First-principles data

compound & symmetry & system & method & remark & density of states within about 0.4 eV of the Fermi level [states/eV per atom] \\
\hline
Sn3Ge7Si2 & C2 & neutral Ge vacancy (site 6 of 6), 36-atom cell & HSE12s & - & 0.154 \\
triclinic CoNiV4Se8 & P-1 & - & AM05 & doubtful: the average over energy may be far from the value at the Fermi level itself, and can even change the other way & 0.813 \\
Mo3Pd13 & Amm2 & neutral Pd-on-Mo antisite (next to 1 Mo and 11 Pd), 32-atom cell & MS1 & - & 0.955 \\
orthorhombic LaCoAl & Pbcm & - & r2SCAN-L & - & 0.760 \\